DFT results

Task: estimate the CHGNet 0.3.0 (machine-learned potential) result for cubic PbTiO3 [Pm-3m] (at 2.5 GPa).
Answer: lowest zone-center optical phonon frequency (negative if imaginary) -197.3 1/cm

Q: What does r²SCAN give for a sheet of HfZrS3Se?
A: The E_vac − E_VBM is 6.23 eV.